DFT results

| Formula | Space group | Functional | Net magnetic moment [μB/atom] |
|---|---|---|---|
| RbCu₂TaTe₄ | Ama2 | r2SCAN+rVV10 | 0.0 |
| Tl₄TiSnO₆ | P2₁/m | r2SCAN+U | 0.0 |
| LiCa₃La₃Mg₆Au₈Te₆ | P4/nmm | r2SCAN meta-GGA | 0.0 |
| BeAl₂GeO₆ | Pnma | r2SCAN meta-GGA | 0.0 |